La2Zn2O5 (space group #9) was studied in r2SCAN, where its magnetization M equals 0.00 Bohr magnetons per atom.
ZrCu2Al5 (space group #139) (temperature: 1600) was studied in PET-MAD, by classical dynamics, where its mean linear thermal expansion coefficient from 300 to 1600 K by molecular dynamics with a universal interatomic potential equals 18.7 ppm/°C.
ZrNb3C4 (space group #166) was studied in r2SCAN, where its magnetization M equals 0.00 Bohr magnetons per atom.
Within rev-vdW-DF2, a (001)-oriented Nb5Se2 surface (space group #139) is found to have a work function φ of 4.29 eV.
A fluorine interstitial defect (F_{i}) in HfZr5N3 (space group #65) was studied in r2SCAN, where its F binding energy (one added atom) equals 3.52 eV, its relaxation volume of one F interstitial equals 0.5 Å^3 and its total magnetic moment of the cell with one extra F atom relative to the pristine cell equals 0.00 Bohr magnetons.
Within r2SCAN, Reuss's bound at 300 K, Ni2TiO4 (space group #227) is found to have a bulk modulus in the Reuss approximation at T = 300 K from the r2SCAN meta-GGA of 192.5 GPa.
Within r2SCAN, with the LDA for the positron, La3CuN3 (space group #123) is found to have a positron bulk lifetime τb of 151 ps.
Within HSE06, NaCa2GeO4F (space group #62) is found to have a mean atomic volume of 13.9 Å^3/atom.
Within r2SCAN, Hf3NbO (space group #221) is found to have a ΔEf of -1.08 eV per atom.
Y2WO6 (space group P212121) was studied in HSE06, where its computed minimum direct energy gap equals 4.85 eV and its computed E_gap with SO coupling equals 4.78 eV.
Within r2SCAN+rVV10, a (211)-oriented L12 Pt3Sn surface (space group #221) is found to have a surface energy γ of 1.95 J m-2.
Er3Cu3Sb4 (space group I-43d) was studied in r2SCANh, where its volumetric mass density equals 9.20 g cm⁻³ and its energy relative to the most stable decomposition products equals -13 meV atom⁻¹.
Within r2SCAN, WCoSi (space group #62) is found to have a ΔEf of -0.30 eV per atom.
Within an optimally tuned hybrid (PBE-based), ZrSnO4 (space group #65) is found to have a tuned short-range Fock exchange fraction α of 25.2 % and a spread of the WF selected for tuning of 0.95 Å².
Within r2SCAN, a neutral oxygen monovacancy (v_{O}) in monazite-type LaVO4 (O-rich) is found to have an E_form of 4.99 eV.
Within r2SCAN+rVV10, B2Te3 (space group Imm2) is found to have a volumetric mass density of 5.99 g cm⁻³, a cohesive energy (E_coh) of 3.73 eV per atom and a Fermi-level density of states of 0.088 per eV per atom.